{"formula": "Sc2Mn2FeCo3C2", "sg": "Fmmm, no. 69", "xc": "DFT-PBEsol", "E_VRH [GPa]": 267.0, "highest Gamma-point phonon wavenumber of the calculated cell [cm^-1]": 724.7, "VRH Poisson's ratio": 0.291, "polycrystalline longitudinal elastic wave velocity vl [km/s]": 7.111, "polycrystalline shear wave velocity [km/s]": 3.864, "Debye temperature (elastic) [K]": 578.1}
{"formula": "elpasolite K2NaCuF6", "xc": "DFT-PBEsol", "remark": "not the ground state", "E_VRH [GPa]": 63.67, "elastic constant C11 [GPa]": 100.2, "elastic constant C12 [GPa]": 21.83, "highest spin moment of any atom [μB]": 1.098}